Calculated properties

compound & space group & functional & remark & product of bulk resistivity and electron mean free path for current along a, with constant mean free path [×10⁻¹⁶ Ω m²] & ρλ along the b axis at constant λ [×10⁻¹⁶ Ω m²] & ρ₀λ product along c (constant mean free path approximation) [×10⁻¹⁶ Ω m²] & direction-averaged ρ₀λ product (constant mean free path approximation) [×10⁻¹⁶ Ω m²] \\
\hline
CaAu$_{2}$ & Imma & HSE06 hybrid DFT & not checked against measurements & 12.2 & 20.7 & 14.8 & 15.2 \\